Simulation summary

Sn3InO (Pm-3m), +2% biaxial strain in the (001) plane, other dimensions held; DFT (LDA) (remark: without LO-TO splitting); top optical phonon 85 cm⁻¹
AgCuN₂ (C2/m); DFT (PBEsol) (remark: without LO-TO splitting); top optical phonon 574 cm⁻¹